Within r²SCAN+rVV10, tetragonal P4mm BaTiO3 (001) grown on a SrO-terminated SrRuO3(001) bottom electrode and capped with an Ir(001) top electrode, in short circuit (film of 17 cation planes, TiO2-terminated on both sides, cubic SrRuO3 perovskite and fcc iridium adopting the film's in-plane lattice, abrupt single-domain model, polarized away from the top interface) (remark: not checked against measurements; a band edge is near the Fermi level in r2SCAN+rVV10, so carriers may spill into the film) is found to have an out-of-plane polarization at the film center normalized to the bulk value of 91 %.

Within HSE06, V_O + Cl near the Al2SiO5/GaN(0001) interface (interface 1, GaN (0001) (Ga face)/amorphous Al2SiO5, d = 0.8 Å into the Al2SiO5) (remark: one site in one model) is found to have a spin-only total magnetic moment of the supercell, charge state +1 of 0.00 μ_B, a distance from the Cl atom to its nearest bonded neighbor, Ga, in the +1 charge state of 2.177 Å and a partial charge of the chlorine atom from intrinsic atomic orbitals, charge state +1 of -0.08 e.

Within HSE06 on r²SCAN geometries, an In atom (neighbours O at 2.13, 2.18, 2.18, 2.18, 2.19 and 2.29 Å; nearest metal In at 3.09 Å; 4.64 Å from the defect) at an O vacancy with one H 2.5 Å away (charge 0; as H on metal; the missing O was bonded to 3 In and 1 Zn; the metals nearest to the vacant site are In at 2.0 Å, In at 2.4 Å, In at 2.5 Å, In at 2.5 Å and Zn at 3.7 Å) in amorphous InZnO_x (In/Zn = 5/1) (remark: a learned potential made the glass; it may ionize in a larger cell; this form is never the stable one in HSE06) is found to have a s contribution to the local spin moment in the PAW sphere of 0.002 electrons, an α minus β p-electron population in the atom's PAW sphere of 0.000 electrons and an on-site d spin population (PAW sphere) of 0.001 electrons.

Within r²SCAN+rVV10 with HSE06 band edges, C on As's site in Al2SbAs [P-4m2] (an ordered alloy) (remark: this method missed its lab check) is found to have a most positive thermodynamically stable charge state of 0.00 e and a q_min (lowest stable charge state) of -1 e.

Ga-site Cr (CrGa) in gallium arsenide (charge -1, spin 2, about Cs symmetry, nucleus: As with 3 Ga at 2.41 to 2.44 Å and 1 Cr at 2.48 Å, 2.48 Å from the atom with the most spin) was studied in HSE06 (remark: the isotropic part lacks core polarization; in a test radical the isotropic part was over 25% off the all-electron value), where its ⁷⁵As isotropic hfcc equals -38.9 MHz and its axial component T of the As-75 hyperfine tensor (A∥ = a_iso + 2T) equals -6.09 MHz.

Within LAK + Landauer transport, interstitial C at the Σ5 (310)[001] symmetric tilt grain boundary in θ-CuAl2 (solute concentration per unit boundary area: 1.1 nm⁻²) (remark: the same calculation in r2SCAN missed its lab check on pure metals' clean boundaries; may include another fault beside the boundary; may not be converged) is found to have a segregation-induced change in GB specific resistance of 0.218 fΩ m², a specific resistance (resistance × area) of 0.742 fΩ m², a mean electron reflection probability of 40.3 % and a G/A (Landauer) of 0.5431 ×10¹⁵ S/m².

Within HSE06//r²SCAN+rVV10, the removal of one surface atom as SiBr(g) on 4H-SiC(0001)–H (one H per topmost Si) after Br substitution at 3.1 sites per nm² (0.98 nm^2 surface supercell) (remark: not checked against measurements; an upper bound; on the hexagonally stacked one of this polytype's two terraces) is found to have a removal energy at the easiest site found, with any ligands taken from the surface of 9.24 eV.

Within RPBE//rev-vdW-DF2, the reaction Si3H8* + I* → SiH3SiH2SiH2* + HI* on Si-terminated Mo3Si(110) precovered with 5.9 I per nm² (1.35 nm² cell) (remark: it may split as it lands; the layer rearranges into a higher form than its reference, and a lower one may exist) is found to have an activation energy relative to the separately adsorbed reactants of 2.65 eV.

Within LAK ΔSCF on r²SCAN geometries, the nearest metal to an H on metal at an O vacancy holding one H (charge -1; with two electrons trapped on metals) in a-InGaZnO4 (cooling rate 270 K/ps) (remark: not checked against measurements; a learned potential made the glass; most sites may ionize in a larger cell; some sites aren't minima in HSE06; some sites include a lasting rearrangement of the glass; most sites are probably less stable than at charge +1) is found to have a dispersion (1 s.d.) of gallium 2p core-level shifts among the 14 such sites occupied by gallium of 0.24 eV.

Within HSE06, the complex formed by Al-site La and Al-site Ga (LaAl–GaAl) in alpha-alumina [R-3c] (charge +1, spin 1/2, about C1 symmetry, nucleus: O with 4 Al at 1.86 to 1.99 Å, 2.52 Å from the atom with the most spin) is found to have a net p-electron spin within the atom's projector augmented-wave sphere of 0.036 electrons.

Within LAK with a full core hole on r²SCAN geometries, an O atom (neighbours Ga at 1.87 Å (which has 4 O), Zn at 1.96 Å (4 O), In at 2.21 Å (6 O), In at 2.59 Å (6 O)) in amorphous In-Ga-Zn-O (In:Ga:Zn = 2:1:1) (melt-quench model no. 7, without defects, 1 eV smearing, energy calibration from the experimental ZnO peak position) (remark: such values missed their lab check; a learned potential made the glass) is found to have a X-ray absorption onset E_onset at the O K edge (0.25 Mb criterion) of 532.03 eV, an O K-edge XAS centroid (528–548 eV) of 538.39 eV, a location of the 1st of 3 maxima in the O K-edge absorption cross-section of 533.5 eV, an absorption peak position E_peak at the O K edge (peak 2 of 3) of 536.5 eV and a position of the 3rd of 3 oxygen K-edge X-ray absorption peaks of 538.5 eV.

Within HSE06, Mg on Hf's site next to Sn on Hf's site in monoclinic HfO2 [P21/c] (charge -1, spin 1/2, about C1 symmetry, nucleus: Sn with 7 O at 2.04 to 2.36 Å, part of the defect, 2.21 Å from the atom with the most spin) (remark: this charge is never the stable one) is found to have a net unpaired spin inside the atomic Voronoi polyhedron of -0.005 electrons, an atomic s spin population ρs (PAW sphere) of -0.003 electrons, a net p-electron spin within the atom's projector augmented-wave sphere of -0.005 electrons and an integrated d spin density inside the atomic PAW sphere of -0.002 electrons.

Hf-site Sr (SrHf) in ordered Hf0.5Zr0.5O2 [P21] (atomically ordered alloy) was studied in r²SCAN with HSE06 band edges + a polaron self-interaction correction (remark: a charge may not be stable), where its ZPL energy for electron capture by the -1 charge state equals 4.46 eV, its Franck–Condon shift for electron capture at charge -1 equals 1.39 eV, its average phonon energy for electron capture in charge state -1 equals 65 meV, its lower bound on the Huang–Rhys factor S for electron capture in charge state -1 equals 21.3, its classical barrier height Eb for radiationless electron capture at defect charge -1 equals 1.68 eV and its luminescence band width at 300 K for capture of an electron by the defect with charge -1 equals 0.77 eV.

Within HSE06 ΔSCF on r²SCAN+rVV10 geometries, an O atom (in C6H17HfN2O; bonded to H and Hf, and to Zr of the surface) of the adsorbed product of the step O-Hf(NEtMe)3* + H2O → O-Hf(NEtMe)2(OH)* + HNEtMe (earlier: Hf(NEtMe)4 binds at O-H and loses NEtMe as HNEtMe) on hydroxylated m-ZrO2(001) at a bridging OH coverage of 7.5 nm⁻² (at a coverage of 0.93/nm²) (remark: not checked against measurements; the product may have lower forms) is found to have a ΔBE(O 1s) vs. gas-phase H2O (reference O bonded to 2 H) of -3.17 eV.

Within PBEsol, the band of the O-H stretch of weakly hydrogen-bonded OH bonded to Hf and Si (one mode per cell) at the reacting site after the step O-H* + O-Hf(OH)3* → (O)2Hf(OH)2* + H2O (earlier: HfCl4 binds at O-H and loses Cl as HCl, then H2O replaces the grafted group's Cl with OH, releasing HCl (three times)) on amorphous SiO2 with 4.1 OH per nm² (1.5 nm² cell) (remark: not checked against measurements; one small patch, and a learned potential made the glass; the product may have lower forms) is found to have an IIR per cell (E ⊥ surface) of 8.3 km/mol.

Within r2SCAN, Mn in the symmetric tilt Σ3(111)/[1-10] GB of fcc Ir (area per solute atom of 0.77 nm²) (remark: only its sign was checked against measurements) is found to have a solute-induced change in the work of separation per solute atom in the Rice-Wang model, solute staying where cleavage leaves it (negative = embrittling) of -0.07 eV and a change in the Griffith work of interfacial separation due to the solute (solute left at the site where cleavage finds it) of -0.01 J/m2.